Calculated properties

cubic CoSi(100)/tetragonal SnO2(100) interface by r2SCAN+rVV10 (remark: this method failed a lab check: work of separation) -> work of separation (WoS) 1.80 J/m²
cubic TaIr3(111)/cubic ScNi2(111) interface, coincidence cell 2 by r2SCAN+rVV10 -> work of separation (WoS) 4.83 J/m², minimum distance across the interface d_min 2.60 Å, work function difference (TaIr3 minus ScNi2) 1.60 eV